- K2AuBi in F-43m: PET-MAD-S 1.6 (machine-learned potential) volume 29 Å³ per atom
- cubic Ni5Mn3 in Im-3m: rSCAN DOS near EF (about ±0.2 eV) 0.727 states/eV per atom, degree of spin polarisation around EF -60.94 %, largest single-site spin moment (m_max) 3.668 Bohr magnetons
- CaMg4La in F-43m: DFT (PBEsol) theoretical density 2.786 g/cm³, nearest-neighbor distance averaged over all atoms 3.241 Å, cell length a 8.700 Å, mean distance d_avg of the 16 nearest atoms from the La site 3.645 Å
- trigonal lanthanum yttrium oxide in P3m1, under 5 GPa: DFT (PBEsol) ε(0) 19 [measured: LaYO3 (Pnma): static permittivity = 29 (film, La2O3 and Y2O3 combined 1:1)]